Formula, Space group, Functional, Formation energy from the elements [eV/atom]
Nb4VC2N3, P-6m2, r2SCAN, -0.89
Mo2 Ni1 Rh1, Pmmm, HSE06, -0.04